First-principles data

r²SCAN+U gives BiNiO3 (P-1) (at 300 K) a lattice contribution to the thermal conductivity parallel to a of 3.5 W m-1 K-1, a lattice thermal conductivity κl in the b direction of 3.0 W m-1 K-1 and a lattice thermal conductivity along [001] of 3.0 W m-1 K-1. r2SCAN meta-GGA gives orthorhombic AlScZnS4 (Imma) an averaged LO-phonon energy ELO of 48 meV.